Calculated properties

Task: estimate the r2SCAN+rVV10 result for a 6-atom Cu cluster on bare Ge(100), with buckled dimers (p(2×2)) (remark: this method missed its lab check; reactions weren't searched for, so a lower one may exist).
Answer: energy of a form that breaks surface bonds, relative to the lowest intact form -0.50 eV

Q: What does r2SCAN+rVV10 give for Ir_4 on Si(111):CH3, one CH3 per outermost Si atom (remark: this method missed its lab check; reactions weren't searched for, so a lower one may exist)?
A: The energy of a form that breaks surface bonds, relative to the lowest intact form is -12.85 eV.

Task: estimate the r2SCAN+rVV10 result for Ir_2 cluster on the clean m-ZrO2(-111) surface (remark: this method missed its lab check; reactions weren't searched for, so a lower one may exist).
Answer: energy of a form that breaks surface bonds, relative to the lowest intact form -0.18 eV

Q: What does r2SCAN+rVV10 give for ZnO(10-10)-supported Nb_2 (clean surface, wurtzite phase) (remark: this method missed its lab check; reactions weren't searched for, so a lower one may exist)?
A: The energy of a form that breaks surface bonds, relative to the lowest intact form is -3.03 eV.

Q: What does DFT (PBEsol) give for Nb_3/c-TaN(100) (clean surface, distorted cubic substrate) (remark: a soft, vacancy-free slab, unlike the real crystal; the same calculation in r2SCAN+rVV10 missed its lab check; reactions weren't searched for, so a lower one may exist)?
A: The energy of a form that breaks surface bonds, relative to the lowest intact form is -0.19 eV.

Q: What does r2SCAN+rVV10 give for Co_3 on hydroxylated m-HfO2(-111) (2.3 terminal and 2.3 bridging OH groups per nm²) (remark: this method missed its lab check; reactions weren't searched for, so a lower one may exist)?
A: The energy of a form that breaks surface bonds, relative to the lowest intact form is -0.60 eV.